Compound	Space group	System	Functional	Remark	Result	experiment
cubic Ti-Ir-Cu-In compound TiIrCuIn	F-43m, #216	-	optPBE-vdW	-	lowest optical phonon at the zone centre (negative if imaginary) 94.55 cm⁻¹	-
trigonal NaMgSbI6	P312, #149	-	SevenNet-l3i5+D3(BJ) (machine-learned potential)	-	lowest optical phonon at the zone centre (negative if imaginary) 23.61 cm⁻¹	-
rhombohedral Sn7S5SeTe	R3m, #160	-	MACE-MPA-0 (machine-learned potential)	-	formation energy -0.39 eV/atom	-
trigonal Mg4HfSiO8	P3m1, #156	-	HSE06	-	density 4.521 g/cm³; mean distance to the nearest neighbour 1.850 Å; lattice constant a 6.030 Å; lattice constant c 5.037 Å; mean distance from the Hf site to its 4 nearest neighbours 1.935 Å	-
tetragonal Ru-Co-Ni compound Ru3Co3Ni	I4mm, #107	-4.5% biaxial strain in the (001) plane	PBEsol	-	lattice constant a 2.462 Å; lattice constant c 25.81 Å; density 11.44 g/cm³; mean distance to the nearest neighbour 2.458 Å; shortest distance from Ru to its first shell of neighbours 2.462 Å; longest distance from Ru to its first shell of neighbours 2.668 Å	-
UPtCu4	F-43m	-	r2SCAN0	-	volume 13.8 Å³/atom	-
cubic Nb-Ni compound NbNi2	Fd-3m, #227	-1.6% biaxial strain in the (001) plane	r²SCAN	-	volume 12.5 Å³/atom	-
β-FeB	Pnma	-	v2-sregTM	-	calculated band gap 0.00 eV	band gap = 0 eV (a metal, no gap)
hexagonal hafnium germanide (Hf5Ge3)	P6_3/mcm, #193	-	v2-sregTM	-	density of states within about 0.4 eV of the Fermi level 0.493 states/eV per atom	-
CdZn2Te3	P3m1	-	HSE06	-	formation energy -0.59 eV/atom	-
orthorhombic Sr3SiO	Pnma, #62	-	r²SCAN	-	hole mass (harmonic mean over directions) 0.208 m_e	-
tetragonal carbon disulfide	P4_2/mnm, #136	at 0.5 GPa	LDA	-	volume 21.7 Å³/atom	-
orthorhombic Li4MnNiGe2S8	Amm2, #38	-	PBEsol+DMFT	-	largest lasting moment of a d shell in the paramagnet 4.505 μB; largest instantaneous moment of a d shell 4.550 μB	-
B19 TiPd	-	-	BLYP	-	density of states within about 0.4 eV of the Fermi level 1.226 states/eV per atom	-
orthorhombic AlB4As5	Imm2, #44	-	GFN1-xTB (tight binding)	doubtful	mean electron effective mass 0.36 m_e	-
Co5Ni3	Cmmm	-	r²SCAN	-	longest distance from Ni to its first shell of neighbours 2.491 Å	-
Fe3Ni5	R-3m	-	r²SCAN	-	volume 11.0 Å³/atom	-
tetragonal Ti2MnIr2PdSn2	P-4m2, #115	-	r²SCAN	-	formation energy -0.48 eV/atom	-
monoclinic VTeS	P2/m, #10	spins alternating (010) planes	rVV10	-	volume 21.9 Å³/atom	-
orthorhombic Ti2BAs	Cmcm, #63	-	r²SCAN	-	volume 14.3 Å³/atom	-
trigonal Ga2AlAs2Sb	P3m1, #156	-	WC	-	formation energy -0.25 eV/atom	-
orthorhombic Pt2CoPdNi4Si4	Amm2, #38	+1% biaxial strain in the (001) plane	optB86b-vdW	-	calculated band gap 0.00 eV	-
Zr3TiS2Se6	C2/m	-	HSE06+D3(BJ)	doubtful: it includes the strain energy of another functional's geometry	formation energy -1.53 eV/atom	-
triclinic C4H10N4O2	P-1, #2	-	r2SCAN+rVV10	-	mean electron effective mass 1.14 m_e	-